According to RPBE on r²SCAN geometries, W in solid solution in ZrSi2 (Cmcm) (element-rich limits at μ_i = μ_i(pure element) or where a vacancy formation energy reaches zero, other compounds neglected) (remark: not checked against measurements) has an equilibrium E_a for interstitial diffusion from the ground-state site, Zr-rich of 3.60 eV and an equilibrium E_a for interstitial diffusion from the ground-state site, Si-rich of 4.23 eV.
At the HSE06 on r²SCAN geometries level, an O atom (bonded to 3 In; 3.91 Å from the defect) at an O vacancy holding one H (charge +1; as H on metal; the missing O was bonded to 3 In; nearest metals In at 2.1 Å, In at 2.2 Å, In at 2.3 Å, In at 3.1 Å and In at 3.2 Å) in amorphous In2O3 (remark: such values missed their lab check; a learned potential made the glass) shows a ¹⁷O NMR quadrupolar coupling parameter C_Q of 6.48 MHz.
At the PBE0-D3(BJ) on r²SCAN+rVV10 geometries level, the reaction Si-H + HCl → Si-Cl + H2 of one molecule with one Si-H bond in Si-rich hydrogenated amorphous silicon nitride (a-SiN:H, 13 at.% H, Si52N56H16 supercell) (for a single site chosen for its low-energy transition state, bond length 1.48 Å, the Si under attack bound to 1 H and 3 N and the departing H to 1 Si) (remark: the glass is a bond-switching model) shows a calculated E_g(Γ) before the molecule arrives of 4.08 eV, a calculated Γ–Γ gap of the periodic cell at the reactant-complex geometry of 4.09 eV, a calculated band gap E_g at Γ for the transition structure of 4.02 eV and a calculated Γ-point electronic gap of the cell in the reaction's final state of 4.06 eV.
According to DFT-r2SCAN, diffusion of interstitial manganese in W (Pm-3n) (remark: not checked against measurements) has a formation energy of the highest transition state for Mn migration, referenced to bulk Mn of 6.29 eV.
According to G0W0@ωB97X-D3(BJ)//ωB97X-D3(BJ), gaseous Pd(hfac) (name: (hexafluoroacetylacetonato)palladium) (remark: not checked against measurements) has a binding energy of occupied level 19, counted from the highest, with levels of like energy grouped of 16.0 eV, a binding energy of occupied level 20, counted from the highest, with levels of like energy grouped of 16.3 eV, a binding energy of occupied level 21, counted from the highest, with levels of like energy grouped of 16.9 eV, a binding energy of occupied level 22, counted from the highest, with levels of like energy grouped of 17.0 eV, a binding energy of occupied level 23, counted from the highest, with levels of like energy grouped of 17.2 eV and a binding energy of occupied level 24, counted from the highest, with levels of like energy grouped of 18.2 eV.
According to HSE06 ΔSCF on r²SCAN+rVV10 geometries, an O atom (in a molecule with no bond to the surface; bonded to C; one of 6 alike) of intact adsorbed dicobalt hexacarbonyl tert-butylacetylene on α-cristobalite SiO2 (101) with silanol number α_OH = 4.9 nm⁻² (single silanols) (adsorption density 0.61 nm⁻²) (remark: its lab check passed, but had no case like this) has an O 1s binding energy (referenced to the vacuum level of the adsorbate-free surface, calibrated to one measured line) of 539.12 eV and an O 1s binding energy shift relative to the substrate peak of 1.17 eV.
According to rev-vdW-DF2, Ti(C6H6)2/C54-TiSi2(111) (Si-terminated, Si precoverage 8.8 nm⁻²) (periodic surface cell of 1.82 square nanometres) (remark: the search may have missed a lower arrangement of the layer) has a d(Ti_ads–Si_surf), shortest of 2.74 angstrom, a longest Ti–C bond in the adsorbed species of 2.41 angstrom and a maximum C–C bond distance in the adsorbate of 1.43 angstrom.
At the HISS level, a Ga vacancy near the interface of SiO2 on the polar faces of Al0.25Ga0.75N (3.9 Å into the Al0.25Ga0.75N from interface 2, the N face, (000-1), of Al0.25Ga0.75N against SiO2, at a site bonded to 4 N, Fermi level at the VBM of Al0.25Ga0.75N, against α-Ga) (remark: one site in one model; not converged with the cell's size; an unsure charge correction; a hybrid's energy for a metal is a doubtful reference; not checked against measurements) shows a defect formation energy in charge state -2 of 11.79 eV and a defect formation energy in charge state -3 of 14.47 eV.
At the DFT-r2SCAN level, a lanthanum-on-hafnium substitution paired with an yttrium-on-hafnium substitution (La_{Hf}–Y_{Hf}) in ordered Hf0.5Zr0.5O2 (Pc) (polar orthorhombic, layer-by-layer Hf/Zr ordering on (001), defect charge 0) shows an atoms-in-molecules (AIM) charge of one oxygen atom 3.0 Å from the defect's center of -1.35 e, an atoms-in-molecules (AIM) charge of one oxygen atom 3.4 Å from the defect's center of -1.36 e, an atoms-in-molecules (AIM) charge of one oxygen atom 3.5 Å from the defect's center of -1.31 e, an atoms-in-molecules (AIM) charge of one oxygen atom 3.8 Å from the defect's center of -1.34 e, an atoms-in-molecules (AIM) charge of one oxygen atom 3.9 Å from the defect's center of -1.35 e and an atoms-in-molecules (AIM) charge of one oxygen atom 4.1 Å from the defect's center of -1.32 e.
According to DD-PBE0 on HSE06 geometries, an oxygen-on-nitrogen substitution paired with an yttrium-on-aluminum substitution (O_{N}–Y_{Al}) in w-AlN (charge 0, spin 1/2, about C1 symmetry, nucleus: N with 4 Al at 1.86 to 1.91 Å, 1.91 Å from the atom with the most spin) (remark: this charge is never the stable one) has a ¹⁴N isotropic hyperfine coupling constant of 42.9 MHz, a dipolar hyperfine coupling T of ¹⁴N (A∥ = A_iso + 2T) of 2.57 MHz, a ¹⁴N quadrupole coupling constant e²qQ/h of -0.25 MHz and a spin density integrated over the atom's Voronoi cell of 0.076 electrons.
According to RPBE on rescaled r²SCAN geometries, Ar trapped at a vacancy of Al in AuAl2 (Fm-3m) (remark: not checked against measurements) has a common logarithm of the vacancy content per matrix atom that puts half of the Ar in Ar–vacancy complexes at 100 °C of -33.5, a common logarithm of the vacancy content per matrix atom that puts half of the Ar in Ar–vacancy complexes at 400 °C of -18.9 and a common logarithm of the vacancy content per matrix atom that puts half of the Ar in Ar–vacancy complexes at 800 °C of -11.9.
According to DFT-HSE06, Ba on Bi's site in Aurivillius-phase SrBi2Ta2O9 (Cmc21) (with the pure elements as reservoirs) (remark: not checked against measurements) has a formation energy ΔE_f with the Fermi level at the center of the bandgap of -3.52 eV, a stable charge state q at midgap E_F of -1 e, a defect formation energy of the +3 charge state for E_F at the valence band edge of -5.77 eV, a defect formation energy of the +2 charge state for E_F at the valence band edge of -4.86 eV and a defect formation energy of the -1 charge state for E_F at the valence band edge of -1.65 eV.
According to harmonic transition-state theory on optB88-vdW//rev-vdW-DF2, *N2O → *NO + *N on CH2CHCHCH2*-precovered Mo(110), 1.8 CH2CHCHCH2* nm⁻² (periodic surface cell of 1.12 square nanometres) (remark: the same calculation in rev-vdW-DF2 missed its lab check on clean surfaces' barriers; the layer has a lower arrangement that the search missed; the layer rearranges into a higher form than its reference, and a lower one may exist) has a log10 of the probability of reaction per impinging gas molecule at 300 °C, provided the layer does not block it of 0.0.
At the G0W0@ωB97X-D3(BJ)//ωB97X-D3(BJ) level, gaseous AlCl2(dmae) (name: dichloro(2-dimethylaminoethoxo)aluminium) (remark: not checked against measurements) shows a binding energy of occupied level 2, counted from the highest, with levels of like energy grouped of 11.1 eV, a binding energy of occupied level 3, counted from the highest, with levels of like energy grouped of 11.1 eV, a binding energy of occupied level 4, counted from the highest, with levels of like energy grouped of 11.4 eV, a binding energy of occupied level 5, counted from the highest, with levels of like energy grouped of 11.7 eV, a binding energy of occupied level 6, counted from the highest, with levels of like energy grouped of 12.2 eV and a binding energy of occupied level 7, counted from the highest, with levels of like energy grouped of 12.7 eV.
At the HSE06 ΔSCF on r²SCAN+rVV10 geometries level, a C atom (bonded to 3 H and Ga; C-Ga 1.99 Å) of intact adsorbed GaMe3 on β-Si3N4 (10-10) facet functionalized with NH2 at 4.5/nm² and NH at 4.5/nm² (adsorption density 0.76 nm⁻²) (remark: its lab check passed, but had no case like this) shows a C 1s binding energy (referenced to the vacuum level of the adsorbate-free surface, calibrated to one measured line) of 287.56 eV.
According to DFT-r2SCAN, an O atom (bonded to 2 Ga and 1 Zn; to 2 Ga and 2 Zn without the defect; 2.29 Å from the defect) at an O vacancy (charge +2; the missing O was bonded to 2 Ga and 2 Zn; nearest metals Ga at 2.2 Å, Zn at 2.4 Å, Zn at 2.5 Å, Ga at 2.6 Å and Ga at 3.2 Å) in amorphous gallium zinc oxide with an atomic Ga:Zn ratio of 1:1 (remark: not checked against measurements; a learned potential made the glass; without the cell's charged background, about 0.2 eV higher per unit of positive charge; with the core hole its sign may differ) has an initial-state chemical shift of the O 1s binding energy from its mean in the defect-free film of 0.92 eV and an initial-state O 1s core-level binding energy shift relative to the same atom in the defect-free structure of 0.48 eV.